With r²SCAN, we obtain for Zr2Nb3SiCN3 (Cm) (remark: doubtful: it includes the strain energy of another functional's geometry) an energy relative to the composition-weighted average of Zr₂Nb₃C₂N₃ and Zr₂Nb₃Si₂N₃ in their Cm forms of 155.6 meV atom⁻¹.